Calculated properties

At the PET-MAD-S 1.6 (machine-learned potential) level, In2Ga3N3As2 (R3m) (remark: doubtful: it includes the strain energy of another functional's geometry) shows a formation energy from the elements of -0.19 eV/atom.
At the DFT-PBE level, HfAl$_{2}$CaO$_{6}$ (No. 51) (Pmma order with 67% unlike pairs) (remark: doubtful: it includes the strain energy of another functional's geometry) shows a total-energy difference E − E(ordered Imm2) of 12.00 meV atom⁻¹.
According to mBJ, Si2GeO6 (C222) (+2% biaxial strain in the (010) plane) (remark: doubtful) has a direction-averaged hole mass m$_{h}$ (harmonic mean) of 3.735 m_e.
At the DFT (LDA) level, Pt2InP (Pmn21) (+2% uniaxial strain along [001], other dimensions held) shows a mean density of states in a window of roughly ±0.2 eV centred on E$_{F}$ of 0.306 states/eV per atom.